Calculated properties

At the transition-state theory on rev-vdW-DF2//r²SCAN+rVV10 level, the reaction C4H10N* → C4H9N + H* at a full inhibitor layer of butylamine (bound by BuNH2 → C4H10N* + ½ H2; 2.5 per nm²) on clean (0001) surface of ruthenium (1.57 nm² cell) (remark: r2SCAN+rVV10 missed its lab check on layers' densities and losses; faster ways of decomposing weren't searched; the loss may only thin the layer) shows a log10 of the net rate per site in s⁻¹, ignoring competing reactions (150 °C) of 1.2, a log10 of the net rate per site in s⁻¹, ignoring competing reactions (250 °C) of 4.7, a log10 of the net rate per site in s⁻¹, ignoring competing reactions (350 °C) of 7.0 and a log10 of the net rate per site in s⁻¹, ignoring competing reactions (450 °C) of 8.6. According to transition-state theory on optB88-vdW//r²SCAN+rVV10, the reaction Cu(dmap)2 → Cu(dmap)* + dmap* (Cu(dmap)2 = bis(1-dimethylamino-2-propoxo)copper) on bare Cu(111) (1.48 nm² cell, gas at 10 Pa) (remark: r2SCAN+rVV10 missed its lab check on sticking probabilities; a higher saddle may lie on the way; a lower, reacted state exists; the product can fall back, so it assumes a further step that takes 1 s) has a log10 of the net rate per site in s⁻¹, ignoring competing reactions (150 °C) of 3.1, a log10 of the net rate per site in s⁻¹, ignoring competing reactions (250 °C) of 2.4, a log10 of the net rate per site in s⁻¹, ignoring competing reactions (350 °C) of 1.9 and a log10 of the net rate per site in s⁻¹, ignoring competing reactions (450 °C) of 1.6. According to transition-state theory on optB88-vdW//r²SCAN+rVV10, the reaction Si2Cl6 → SiCl3* + SiCl3* at a full inhibitor layer of butanethiol (bound by BuSH → C4H9S* + ½ H2; 5.6 per nm²), less one molecule per cell, on clean (100)-oriented TiN surface (1.78 nm² cell, gas at 10 Pa) (remark: not checked against measurements; from a constrained structure, not a true saddle; the final products' energy is unknown; the reference layer relaxed to a lower form; with estimated vibrations) has a log10 of the net rate per site in s⁻¹, ignoring competing reactions (250 °C) of -29.4, a log10 of the net rate per site in s⁻¹, ignoring competing reactions (400 °C) of -23.1 and a log10 of the net rate per site in s⁻¹, ignoring competing reactions (550 °C) of -19.1. At the transition-state theory on r²SCAN+rVV10 level, the reaction MoO2Br* + H2 → MoHOBr(OH)* on amorphous WO3 with 4.1 OH/nm² (native-oxide model for W) after O-H* + MoO2Br2 → O-MoO2Br* + HBr (1.46 nm² cell, gas at 10 Pa) (remark: not checked against measurements; one patch of a glass that a learned potential made; the product can fall back, so it assumes a further step that takes 1 s; with estimated vibrations) shows a log10 of the net rate per site in s⁻¹, ignoring competing reactions (150 °C) of -15.0, a log10 of the net rate per site in s⁻¹, ignoring competing reactions (250 °C) of -14.3, a log10 of the net rate per site in s⁻¹, ignoring competing reactions (350 °C) of -13.9 and a log10 of the net rate per site in s⁻¹, ignoring competing reactions (450 °C) of -13.6.